Calculated properties

otherwise H-covered Si(001)-2×1, band of the Si-Si stretch of SiH2 bonded to Cl and Si (mixed with the motion of the slab's own bonds; one mode per cell) at the reacting site after the step SiH2Cl2(g) → SiH2Cl* + Cl* (at the two atoms of one dimer (bare Si and bare Si)), 2.4 nm² cell; GGA-PBEsol (remark: not checked against measurements; the product may have lower forms; rough, from few k-points); infrared intensity (per cell, summed over both in-plane directions) 3.8 km/mol
α-cristobalite SiO₂(101) surface with 4.9 single silanol groups per nm², band of the torsion of OH bonded to Si (the higher in wavenumber of 2 such; one mode per cell) at the reacting site after the step O-Hf(C5H5)(NMe2)2* → O-HfH(C5H5)(NMe2)* + MeN=CH2 (earlier: HfCp(NMe2)3 binds at O-H and loses NMe2 as HNMe2), simulation cell of 1.6 nm²; GGA-PBEsol (remark: not checked against measurements; the product may have lower forms; less sure, as it couples to atoms that were held); infrared intensity (per cell, field normal to the surface) 1.2 km/mol